Computed values

Au<sub>2</sub>CoSn in No. 123 by TM (remark: doubtful: it relaxed to a cell whose proportions differ from the given one's by over 8%) -> density of states within about 0.2 eV of the Fermi level 0.604 states/eV per atom, mean Fermi velocity 5.118 10⁵ m/s, spin polarisation near the Fermi level -51.15 %, largest spin moment on one atom 1.853 μB
FeAlSn in No. 107, same cell size and shape as FeAlGe by DFT (r2SCAN) -> bulk modulus 268 GPa
CoAu<sub>2</sub>In<sub>2</sub> in No. 156 by DFT (PBEsol) -> energy of formation 0.0 eV per atom
Pt<sub>4</sub>Se in No. 114 by MS-PBEl (remark: doubtful: the average over energy may be far from the value at the Fermi level itself, and can even change the other way) -> density of states within about 0.2 eV of the Fermi level 0.490 states/eV per atom